Calculated properties

4H-carborundum in P6_3mc, substitutional Be impurity at the C site (Be_{C}), 4H polytype, charge +1, spin 3/2, on the quasi-cubic site of C, about C3v symmetry, nucleus: Si with 3 C at 1.85 Å and 1 Be at 2.11 Å, 2.11 Å from the atom with the most spin / PBEsol on HSE06 geometries (remark: this charge is never the stable one; the isotropic part lacks core polarization) / ²⁹Si isotropic hf coupling (Axx + Ayy + Azz)/3: -21.0 MHz / ²⁹Si anisotropic HFCC A_aniso (A∥ = A_iso + 2A_aniso): -11.7 MHz
elemental silicon (Si), Co in an interstitial position (Co_{i}), charge 0, spin 1/2, about D3d symmetry, nucleus: Si with 4 Si at 2.36 Å, 5.9 Å from the atom with the most spin, mean of 12 alike / r2SCAN on HSE06 geometries (remark: not HSE06's ground state; the isotropic part lacks core polarization) / ²⁹Si isotropic hf coupling (Axx + Ayy + Azz)/3: 5.97 MHz / ²⁹Si anisotropic HFCC A_aniso (A∥ = A_iso + 2A_aniso): 0.19 MHz